Ni2Al3 [P-3m1], dissolved Rh, rich limits set by the pure elements or spontaneous vacancies, ignoring other compounds / r2SCAN (remark: this method missed its lab check) / activation energy for Ni-vacancy-mediated diffusion at equilibrium under Ni-rich conditions, referenced to the most stable site 4.79 eV / activation energy for Ni-vacancy-mediated diffusion at equilibrium under Al-rich conditions, referenced to the most stable site 3.19 eV